With GGA-PBEsol, we obtain for IrCu in Pm-3m a V/N of 12.7 Å^3/atom. With GGA-PBEsol, we obtain for CoAuIn3 in P3m1 an in-plane ρ_0 × λ (⊥ c) of 15.93 10⁻¹⁶ Ω m², a ρλ figure of merit for c-axis transport of 31.31 10⁻¹⁶ Ω m², a VRH Poisson's ratio of 0.323, an aggregate compressional wave velocity V_P of 3.934 km/s, a polycrystalline transverse sound velocity of 2.011 km/s and a θ_D from elastic constants of 250.4 K.